DFT results

We ran GGA-PBE on ordered Ge0.5Si0.5O2 (Pc) and found that its directionally averaged hole effective mass (harmonic mean) is 2.573 m_0.
We ran vdW-DF on Sn2S3Se (Imm2) (-1.2% uniaxial strain along [100]) (remark: doubtful) and found that its directionally averaged hole effective mass (harmonic mean) is 0.557 m_0.
We ran GGA-PBE on Bi1 O6 Sb1 Sr1 (P312) (P = 20 GPa) and found that its directionally averaged hole effective mass (harmonic mean) is 2.688 m_0.
When CdSn2ZnO4 (P4mm) (on the lattice of MgSn2ZnO4) is calculated with AM05, the directionally averaged hole effective mass (harmonic mean) is 0.553 m_0.
We ran r²SCAN on N1 O1 Ta1 (C2/m) (remark: doubtful) and found that its directionally averaged hole effective mass (harmonic mean) is 1.145 m_0.
When ordered Hf0.25Ti0.75O2 (C222) is calculated with revPBE (remark: doubtful), the directionally averaged hole effective mass (harmonic mean) is 2.522 m_0.
When Mo1 S1 Se3 W1 (P3m1) (uniaxial [11-20] strain of +2%) is calculated with DFT-LDA, the directionally averaged hole effective mass (harmonic mean) is 0.766 m_0.
When Ba1 O3 Ti1 (I4/m) (-1% isotropic strain within the (001) plane) is calculated with AM05, the directionally averaged hole effective mass (harmonic mean) is 2.096 m_0.
When Ba2 Cl4 I2 Mg1 (I4/mmm) is calculated with GGA-PBE, the directionally averaged hole effective mass (harmonic mean) is 1.466 m_0.
When Ba1 Fe2 O6 Zr1 (R3) is calculated with GGA-PBE, the directionally averaged hole effective mass (harmonic mean) is 2.294 m_0 and the highest spin magnetic moment among all atomic sites is 3.727 μ_B.
We ran GGA-PBE on Cs1 I1 (Fm-3m) (-3% isotropic strain within the (001) plane) (remark: doubtful) and found that its directionally averaged hole effective mass (harmonic mean) is 1.020 m_0.
When Ba1 Ca1 O6 Zr2 (P4/mmm) (constrained to the SrCaZr2O6 lattice) is calculated with GGA-PBEsol (remark: doubtful), the directionally averaged hole effective mass (harmonic mean) is 1.216 m_0.
When ordered In0.8Al0.2P (Cm) (uniaxially strained by -2.25% along [010], zero transverse strain) is calculated with GGA-PBEsol, the directionally averaged hole effective mass (harmonic mean) is 0.187 m_0, the E_strain is 4.975 meV/atom and the stress along the uniaxial loading direction (positive for tension) is -2.925 GPa.
When ordered Ga0.8In0.2N (R-3m) is calculated with r²SCAN (remark: doubtful), the directionally averaged hole effective mass (harmonic mean) is 0.666 m_0.
We ran mBJ on rock-salt RbH (Fm-3m) and found that its directionally averaged hole effective mass (harmonic mean) is 1.553 m_0.
We ran RPBE on InSc2BN4 (Cm) (remark: doubtful: this method may have relaxed the cell to another structure than the given one) and found that its directionally averaged hole effective mass (harmonic mean) is 1.204 m_0.
We ran GGA-PBE on Mg2Hg4S5Se (P3m1) and found that its directionally averaged hole effective mass (harmonic mean) is 0.195 m_0.
We ran GGA-PBE on S2 Se1 Zn3 (P3m1) (ε_biax = +2.4% in the (11-20) plane, all other strains zero) and found that its directionally averaged hole effective mass (harmonic mean) is 0.319 m_0, its E_strain is 10.59 meV/atom and its mean in-plane normal stress in the tension-positive convention is 3.339 GPa.
When Ge1 Hf1 O4 (Cmmm) is calculated with r²SCAN, the directionally averaged hole effective mass (harmonic mean) is 1.713 m_0.
When K3 Nb1 O9 Ta2 (P4/mmm) is calculated with GGA-PBEsol (remark: doubtful), the directionally averaged hole effective mass (harmonic mean) is 1.477 m_0.
We ran LDA+U on alpha-TiNBr (Pmmn) (+1.5% biaxial strain in the (001) plane) (remark: doubtful) and found that its directionally averaged hole effective mass (harmonic mean) is 0.342 m_0.
When As8 Ge3 K4 Na4 Si1 (C2) (-1.2% isotropic strain within the (001) plane) is calculated with PBEsol+D3, the directionally averaged hole effective mass (harmonic mean) is 1.320 m_0.
When ordered Sn0.25Si0.75O2 (Cmmm) is calculated with GGA-PBEsol, the directionally averaged hole effective mass (harmonic mean) is 1.330 m_0.
We ran GGA-PBE on Pb4SSeTe2 (Pmm2) and found that its directionally averaged hole effective mass (harmonic mean) is 0.126 m_0.
When Zr3Ge3N8 (C2) (-1% biaxial strain in the (100) plane) is calculated with GGA-PBEsol, the directionally averaged hole effective mass (harmonic mean) is 0.930 m_0, the E_strain is 1.339 meV/atom and the mean in-plane normal stress in the tension-positive convention is -1.624 GPa.
When Cs5RbBr6 (P2/m) (-2.4% uniaxial strain along [100]) is calculated with GGA-PBE (remark: doubtful), the directionally averaged hole effective mass (harmonic mean) is 1.379 m_0.
When Ge1 O7 Si1 Y2 (Cm) (uniaxial [001] strain of -1%) is calculated with WC, the directionally averaged hole effective mass (harmonic mean) is 2.665 m_0.
When Al3 Lu1 O6 (R3) is calculated with GGA-PBE, the directionally averaged hole effective mass (harmonic mean) is 2.295 m_0.
We ran DFT-LDA on In3GaO6 (R3) (+3% shear strain between [11-20] and [0001]) (remark: doubtful) and found that its directionally averaged hole effective mass (harmonic mean) is 1.579 m_0.
When Nb1 O6 Sc1 Sr2 (P4/mmm) is calculated with PW91 (remark: doubtful), the directionally averaged hole effective mass (harmonic mean) is 1.496 m_0.
We ran GGA-PBE on Sn2CO6 (C222) (remark: doubtful) and found that its directionally averaged hole effective mass (harmonic mean) is 5.186 m_0.
We ran DFT-LDA on Rb2KAsF6 (Fm-3m) (+2.25% shear strain between [001] and [110]) (remark: doubtful) and found that its directionally averaged hole effective mass (harmonic mean) is 1.832 m_0.